| Compound | Symmetry | Case | Functional | Remark | ⁷⁵As isotropic hyperfine coupling constant a_iso [MHz] | Axial component T of the As-75 hyperfine tensor (A∥ = a_iso + 2T) [MHz] |
|---|---|---|---|---|---|---|
| zinc-blende GaAs | F-43m | Mg on Ga's site next to interstitial H, charge -1, spin 1/2, about Cs symmetry, nucleus: As with 4 Ga at 2.44 to 2.46 Å, 5.73 Å from the atom with the most spin | r2SCAN on HSE06 geometries | this charge is never the stable one; not fully relaxed; the isotropic part lacks core polarization; in a test radical the isotropic part was over 25% off the all-electron value | 216 | 16.3 |